Computed values

Q: What does DFT-HSE06 give for the point defect V$_\text{As}$ in monoclinic CdSiAsP (space group Cc, #9)?
A: The (0/-1) level relative to the valence band maximum is 0.70 eV, the (0/-1) level's depth below the conduction band minimum is 1.11 eV, the (-1/-2) level relative to the valence band maximum is 1.78 eV and the (-1/-2) level's depth below the conduction band minimum is 0.04 eV.

Task: estimate the r²SCAN+U result for NiPdF6 (space group R-3).
Answer: formation energy relative to the convex hull 0.0 meV per atom and density 4.94 g/cm^3

Task: estimate the PBE0 result for the Zr$_\text{Ga}$–C$_\text{O}$ pair in β-gallium oxide (space group C2/m, #12) (remark: C_O–Zr_Ga(+5) has rearranged away from the named sites; C_O–Zr_Ga(+5) may not be converged).
Answer: binding energy (positive = bound) for (C$_\text{O}$–Zr$_\text{Ga}$)$^{•••••}$ formed from C$_\text{O}^{••••}$ + Zr$_\text{Ga}^{•}$ -1.71 eV

Task: estimate the DFT-HSE06 result for the V$_\text{In}$–Hf$_\text{In}$ pair in monoclinic InGaZnO$_{4}$ (IGZO) (space group P2/m, #10) (alloy with ordered site occupancy) (remark: Hf_In–v_In can rearrange into a lower defect).
Answer: (-1/-2) level relative to the valence band maximum 1.24 eV and (-1/-2) level's depth below the conduction band minimum 1.75 eV